Computed values

- tetragonal Be₅Zn₇P₈ (space group P4̄m2): an optimally tuned hybrid (PBE-based) tuned fraction of short-range exact exchange 27.0 %, Wannier spread Ω of the orbital used for tuning 2.71 Å²
- triclinic PbHg₃CdZn₄Sn₃O₁₆ (space group P1): an optimally tuned hybrid (PBE-based) tuned fraction of short-range exact exchange 24.5 %, Wannier spread Ω of the orbital used for tuning 1.01 Å²